CF₃C(O)O on Ir(111) | rev-vdW-DF2 | net Bader charge on the adsorbate: -0.53 e | work function change on adsorption (one adsorbate per 1.03 nm²): 0.15 eV | highest harmonic wavenumber of the adsorbate: 1539 cm-1
adsorbed PF₃ on Ru(0001) with preadsorbed CO at 5.9 per nm², 1.02 nm² cell | rev-vdW-DF2 | net Bader charge on the adsorbate: -0.03 e | work function change on adsorption: 0.03 eV | highest harmonic wavenumber of the adsorbate: 817 cm-1
Mo(cyclo[CCHCHCHCH])/Mo(321) | rev-vdW-DF2 | net Bader charge on the adsorbate: -1.26 e | work function change on adsorption (one adsorbate per 1.11 nm²): -0.40 eV | highest harmonic wavenumber of the adsorbate: 3060 cm-1
CH3O adsorbed on Rh(211) | rev-vdW-DF2 | net Bader charge on the adsorbate: -0.40 e | work function change on adsorption (one adsorbate per 1.07 nm²): -0.24 eV | highest harmonic wavenumber of the adsorbate: 2994 cm-1
H₂O/α-Al₂O₃(0001), hydroxylated (terminal OH: 5.1 nm⁻², bridging OH: 5.1 nm⁻²), coverage 0.73 per nm², intact | r²SCAN+rVV10 | net Bader charge on the adsorbate: 0.02 e | vacuum level shift on adsorption: -0.17 eV